Calculated properties

ordered Mg₀.₄Cd₀.₆Se₀.₄Te₀.₆ in Imm2; TASK; mean electron effective mass 0.22 electron masses
Nb2Ru in P-3m1; HISS; bulk modulus 250 GPa
gray arsenic in R3̄m, -3% strain along the [112̄0] axis, no transverse cell relaxation; LDA (remark: without LO-TO splitting); highest zone-center phonon frequency 230 cm⁻¹ [experiment: unstrained As (R-3m): highest zone-centre phonon 257 cm⁻¹ (A1g mode, crystalline As, Raman spectroscopy)]
MgNbVO2F8 in Cm, +1.2% uniaxial strain along [100]; HSE06+D3(BJ) (remark: without LO-TO splitting); highest zone-center phonon frequency 1178 cm⁻¹
Rb4STe in R-3m; HSE06; volume 45.6 Å³ per atom
WSTe in R3m; LDA; volume 20.2 Å³ per atom
Sb4O4SeS in Pm; LDA (remark: doubtful: it relaxed to a cell whose proportions differ from the given one's by over 8%); highest zone-centre vibration of the computed cell 554.0 cm⁻¹
Ta3 Ti1 W4 in Pmm2; r2SCAN; volume 17.0 Å³ per atom
CdSO₄ (anhydrous cadmium sulfate) in Cmcm; HSE06; computed smallest direct gap 5.633 eV
CdZn2Te3 in P31m; PBEsol (remark: doubtful); mean electronic relative permittivity 8.788; mean lattice thermal conductivity at 300 K 5.781 W/(m K); lattice thermal conductivity across the c axis at 300 K 5.691 W/(m K); lattice thermal conductivity along the c axis at 300 K 5.963 W/(m K); mean lattice thermal conductivity at 300 K with a single isotope of each element 5.903 W/(m K); long-wavelength refractive index (mean over directions) 2.965
Hg1 Pb3 S1 Te3 in R3m; PET-MAD-S 1.6 (machine-learned potential) (remark: doubtful: the cell is unstable against strain in DFT); elastic constant C11 52.80 GPa; elastic constant C12 47.20 GPa; elastic constant C13 34.52 GPa; elastic constant C33 63.52 GPa; elastic constant C44 -3.43 GPa
LiAgB2S4 in I-4; HSE06; highest zone-centre vibration of the computed cell 691.1 cm⁻¹; energy of mixing from LiBS2 and AgBS2 in the I-42d structure 1.920 meV/atom; hole mass (harmonic mean over directions) 1.022 m_e
Mo1 Nb1 Si1 in P6̄2m; AM05; density of states within about 0.2 eV of the Fermi level 0.387 states/eV per atom
2H-Si₀.₅Ge₀.₅, biaxial ε_∥ = -1.2%, (0001) plane; GFN1-xTB (tight binding); energy relative to the unstrained cell 3.548 meV/atom; mean in-plane stress, positive in tension -2.084 GPa
Cu4 Ni2 Sb3 Sn3 in R32; LDA; density of states within about 0.4 eV of the Fermi level 0.392 states/eV per atom
F2 O1 Se1 Y2 in R3̄m; MS1 (remark: doubtful: it includes the strain energy of another functional's geometry); formation energy -3.49 eV per atom